Computed values

| Compound | Symmetry | Case | Theory | Remark | Electron affinity [eV] |
|---|---|---|---|---|---|
| PdNa2H4 | I4/mmm | (100) face, film thickness 13.1 Å | HISS | - | 3.1 |
| Cu2TlKCl4 | I222 | (010) face, film thickness 14.7 Å | PBEsol | - | 3.2 |
| PbSnS2 | C2/m | (010) surface, 12.3 Å film | r²SCAN+SOC | doubtful: the cells may differ in a second way, such as a distortion that only some of them made, so their differences needn't come from the stated change | 3.7 |
| MgS2 | R-3m | (11-20) surface, 9.8 Å film | r2SCAN | - | 3.7 |
| BiCdS2Cl | C2/m | (100) face, film thickness 12.7 Å | r²SCAN+D3(BJ) | - | 4.1 |
| BaTeSe2 | C2/c | (001) surface, 10.8 Å film | HSE12 | - | 3.9 |
| SnZrO4 | I-4m2 | (100) face, film thickness 7.9 Å | r2SCAN | - | 3.9 |
| SnPb4S4Se | Imm2 | (010) face, film thickness 11.8 Å | HSE06 | - | 2.9 |
| UPO4Cl | Cmcm | (001) surface, 3.5 Å film | MS-PBEl | - | 4.6 |
| BiMoF6 | R-3 | (10-10) face, film thickness 4.9 Å | HSE06 | - | 3.2 |
| ZrS2Br2 | - | antimony replacing sulfur (SbS) (site 1 of 2) in a sheet, doped with 25% antimony | HISS | doubtful | 5.0 |
| Sn3Hf2S9Se | Cm | 2D form, number of layers: 1 | TASK | - | 5.0 |